First-principles data

Compound  Space group  Method  Remark  Dilute-limit residual resistivity increase per at.% of excess Mo, off-stoichiometry accommodated by Mo antisites on the Si sublattice [uOhm cm]  Dilute-limit residual resistivity increase per at.% of excess Si, off-stoichiometry accommodated by Si antisites on the Mo sublattice [uOhm cm]
trimolybdenum silicide (Mo3Si)  Pm-3n, no. 223  r²SCAN + defect scattering theory  not checked against measurements  23.5  14.2